DFT-r2SCAN predicts that α-ThSi2-type lanthanum disilicide (I41/amd, tetragonal) has an incompressibility of 82 GPa.